Simulation summary

[r2SCAN+rVV10] titanium dioxide (100) [P4_2/mnm] with a rhombohedral RbErO2(0001) overlayer: ideal work of separation = 0.486 J/m2, shortest interatomic distance across the interface = 2.99 Å, interface dipole = -3.90 eV
[r2SCAN+rVV10] cubic potassium auride oxide (110) with a cubic potassium fluoride (100) overlayer, lattice match 2: ideal work of separation = 0.228 J/m2, shortest interatomic distance across the interface = 2.54 Å, interface dipole = 0.644 eV
[r2SCAN+rVV10] trigonal lanthanum oxyselenide (0001) with a trigonal lanthanum oxide (0001) overlayer: ideal work of separation = 2.19 J/m2, shortest interatomic distance across the interface = 2.38 Å, interface dipole = -0.311 eV
[r2SCAN+rVV10] Fm-3m TiN(100) on R-3m B6As(10-11) (remark: this method failed a lab check: work of separation): ideal work of separation = 1.50 J/m2
[r2SCAN+rVV10] hexagonal ruthenium(0001) with a tetragonal iridium oxide (101) overlayer: ideal work of separation = 3.57 J/m2, shortest interatomic distance across the interface = 1.94 Å, contact potential difference = 0.184 eV
[r2SCAN+rVV10] trigonal lanthanum oxide (0001) with an orthorhombic AgCu2PS4(110) overlayer: ideal work of separation = 0.397 J/m2, shortest interatomic distance across the interface = 1.91 Å, interface dipole = 0.554 eV
[r2SCAN+rVV10] I41/a CaWO4(001) on P4/nmm WO3(001): ideal work of separation = 0.690 J/m2, shortest interatomic distance across the interface = 2.23 Å, interface dipole = -0.681 eV
[r2SCAN+rVV10] C2/m Nb2Se(001) on Pbcn V2C(110): ideal work of separation = 2.81 J/m2, shortest interatomic distance across the interface = 2.21 Å, contact potential difference = 0.486 eV
[r2SCAN+rVV10] hafnium oxide (100) [Pca2_1] with a cubic copper(100) overlayer (remark: this method failed a lab check: work of separation): ideal work of separation = 1.14 J/m2
[r2SCAN+rVV10] indium(101)–β-gallia-structured alumina(100) interface (remark: this method failed a lab check: a work of adhesion's change between two substrates): ideal work of separation = 0.380 J/m2, adhesion work (no more than twice the surface energy of the metal) = 0.378 J/m2, equilibrium contact angle = 106 ° [experimental value: In on Al2O3: work of adhesion = 0.245 J/m² (liquid metal, sessile drop)]
[r2SCAN+rVV10] rhombohedral Ba3P2O8(01-15) with a monoclinic tantalum diarsenide (10-1) overlayer (remark: this method failed a lab check: work of separation): ideal work of separation = 0.473 J/m2
[r2SCAN+rVV10] tetragonal CaZnF4(112) with a hexagonal neodymium(0001) overlayer (remark: this method failed a lab check: work of separation): ideal work of separation = 1.76 J/m2
[r2SCAN+rVV10] cubic gallium phosphide (110) with a hexagonal molybdenum disulfide (0001) overlayer: ideal work of separation = 0.271 J/m2, shortest interatomic distance across the interface = 3.38 Å, interface dipole = 0.0678 eV
[r2SCAN+rVV10] Pnma SrH2(001) on P4mm BaTiO3(100): ideal work of separation = 1.64 J/m2, shortest interatomic distance across the interface = 1.76 Å, interface dipole = -0.0748 eV
[r2SCAN+rVV10] orthorhombic Li2PdO2(001) with a trigonal silica(10-11) overlayer, lattice match 2: ideal work of separation = 1.34 J/m2, shortest interatomic distance across the interface = 1.62 Å, interface dipole = 1.99 eV
[r2SCAN+rVV10] cubic sodium fluoride (100) with a trigonal tellurium(10-10) overlayer: ideal work of separation = 0.184 J/m2, shortest interatomic distance across the interface = 3.23 Å, interface dipole = 0.362 eV
[r2SCAN+rVV10] hexagonal technetium(0001) with a tetragonal iron palladium (101) overlayer: ideal work of separation = 4.42 J/m2, shortest interatomic distance across the interface = 2.64 Å, contact potential difference = -0.159 eV
[r2SCAN+rVV10] rhombohedral boron suboxide (10-11) with a cubic rubidium telluride (111) overlayer: ideal work of separation = 0.877 J/m2, shortest interatomic distance across the interface = 2.30 Å, interface dipole = -3.05 eV
[r2SCAN+rVV10] orthorhombic calcium sulfate (001) with a cubic boron arsenide (110) overlayer: ideal work of separation = 0.226 J/m2, shortest interatomic distance across the interface = 2.95 Å, interface dipole = 0.0101 eV
[r2SCAN+rVV10] F-43m GaAs(110) on P63/mmc MoSe2(0001): ideal work of separation = 0.260 J/m2, shortest interatomic distance across the interface = 3.51 Å, interface dipole = -0.0403 eV
[r2SCAN+rVV10] hexagonal boron nitride (0001) with a rhombohedral Ca2PI(0001) overlayer: ideal work of separation = 0.160 J/m2, shortest interatomic distance across the interface = 3.76 Å, interface dipole = 0.0914 eV
[r2SCAN+rVV10] Fm-3m RbCl(110) on C2/c SrAl4O7(001): ideal work of separation = 0.846 J/m2, shortest interatomic distance across the interface = 2.29 Å, interface dipole = -1.50 eV
[r2SCAN+rVV10] cubic copper(110) with a cubic titanium carbide (100) overlayer, lattice match 4: ideal work of separation = 2.31 J/m2, shortest interatomic distance across the interface = 2.01 Å, contact potential difference = -0.0267 eV
[r2SCAN+rVV10] Fm-3m LiBr(110) on P42/mnm SnO2(110): ideal work of separation = 0.888 J/m2, shortest interatomic distance across the interface = 1.83 Å, interface dipole = -0.985 eV